Calculated properties

[EAM (force field)] (100)-oriented CoPtNi2 surface [I-4m2], 3.6 Å thick film: surface formation energy = 2.44 J/m²
[N12] CsRbHOCl [Cm], (010) surface, 12.9 Å film (remark: doubtful: it includes the strain energy of another functional's geometry): surface formation energy = 0.26 J/m²
[vdW-DF-cx] La2Pt2Au [P4/mbm], (101) surface, 12.1 Å film (remark: doubtful: it includes the strain energy of another functional's geometry): surface formation energy = 1.46 J/m²
[SevenNet-l3i5 (machine-learned potential)] (100)-oriented La3PdZn surface [C2/m], 8.2 Å thick film: surface formation energy = 0.40 J/m²
[LDA] (010)-oriented InGa2PSb2 surface [Cm], 6.4 Å thick film (remark: doubtful: it includes the strain energy of another functional's geometry): surface formation energy = 0.68 J/m²
[HSE06] (10-10)-oriented Ru5Rh surface [R32], 6.7 Å thick film (remark: doubtful: it includes the strain energy of another functional's geometry): surface formation energy = 3.59 J/m²
[PET-OMat-S (machine-learned potential)] MgSc2In [Pmmm], (110) surface, 10.3 Å film: surface formation energy = 1.00 J/m²
[r²SCAN] (010)-oriented CuBiO2 surface [C2/m], 3.6 Å thick film: surface formation energy = 0.29 J/m²
[r2SCAN+rVV10] (010)-oriented Pb4SnS5 surface [C2/m], 4.1 Å thick film: surface formation energy = 0.31 J/m²
[rVV10] (101)-oriented TaCu surface [P4/nmm], 10.4 Å thick film (remark: doubtful: it includes the strain energy of another functional's geometry): surface formation energy = 2.43 J/m²
[BLYP] (110)-oriented CaLa4Ag5 surface [P4/mmm], 5.2 Å thick film (remark: doubtful: it includes the strain energy of another functional's geometry): surface formation energy = 0.66 J/m²
[PBEsol] CuAsO4 [I41md], (110) surface, 9.0 Å film: surface formation energy = 0.47 J/m²
[PBEsol] (110)-oriented Au3Sn2Sb2 surface [C2/m], 12.1 Å thick film: surface formation energy = 0.65 J/m²
[PBEsol] Cu2MnSiS4 [I-42m], (100) surface, 13.2 Å film: surface formation energy = 0.96 J/m²
[HISS] (100)-oriented Cd2SnSiP4 surface [I-4], 5.8 Å thick film (remark: doubtful: it includes the strain energy of another functional's geometry): surface formation energy = 0.85 J/m²
[LDA] CoNi2 [Immm], (001) surface, 14.7 Å film (remark: doubtful: it includes the strain energy of another functional's geometry): surface formation energy = 2.97 J/m²
[SevenNet-l3i5 (machine-learned potential)] Sc4RhNi2 [R-3m], (0001) surface, 21.6 Å film: surface formation energy = 0.54 J/m²
[HSE06] (110)-oriented Sc4AgCu surface [P4/mmm], 9.1 Å thick film (remark: doubtful: it includes the strain energy of another functional's geometry): surface formation energy = 1.19 J/m²
[r2SCAN+D3(BJ)] (100)-oriented ordered Mg0.75Zn0.25O surface [Imm2], 5.2 Å thick film: surface formation energy = 1.52 J/m²
[mBEEF] Ca2Pd6Si [R-3m], (0001) surface, 15.1 Å film (remark: doubtful: it includes the strain energy of another functional's geometry): surface formation energy = 1.14 J/m²
[SevenNet-l3i5 (machine-learned potential)] ZrNiGe [Pnma], (100) surface, 9.8 Å film: surface formation energy = 1.65 J/m²
[PBEsol] TaV2Fe3 [P4/mmm], (101) surface, 10.7 Å film: surface formation energy = 3.23 J/m²
[MACE-MPA-0 (machine-learned potential)] (100)-oriented La2ScTe2S2 surface [I4/mmm], 11.9 Å thick film: surface formation energy = 0.42 J/m²
[LDA] (110)-oriented ordered Mg0.8Zn0.2In surface [P4/mmm], 6.7 Å thick film (remark: doubtful: it includes the strain energy of another functional's geometry): surface formation energy = 0.70 J/m²
[r2SCAN+D4+SOC] (110)-oriented Fr5HF4 surface [I4/m], 13.7 Å thick film: surface formation energy = 0.26 J/m²
[r2SCAN+SOC] HfTi2V2N5 [I4/mmm], (110) surface, 6.3 Å film (remark: doubtful: it includes the strain energy of another functional's geometry): surface formation energy = 1.38 J/m²
[rVV10+SOC] (001)-oriented NbAu2 surface [I4/mmm], 6.0 Å thick film: surface formation energy = 1.34 J/m²
[r²SCAN] (110)-oriented HfTa4C5 surface [I4/mmm], 8.9 Å thick film: surface formation energy = 1.59 J/m²
[GAM] (110)-oriented Tl2Pb2Se3 surface [C2/m], 4.1 Å thick film (remark: doubtful: it includes the strain energy of another functional's geometry): surface formation energy = 0.16 J/m²
[PET-OMAD-S (machine-learned potential)] (10-10)-oriented Cu5Si surface [P-62m], 3.8 Å thick film: surface formation energy = 1.80 J/m²
[SCAN+rVV10] (001)-oriented Pb2CdTe3 surface [Immm], 13.2 Å thick film (remark: doubtful: it includes the strain energy of another functional's geometry): surface formation energy = 0.41 J/m²
[r2SCAN+SOC] (100)-oriented CuIn surface [I4/m], 4.7 Å thick film (remark: doubtful: it includes the strain energy of another functional's geometry): surface formation energy = 0.87 J/m²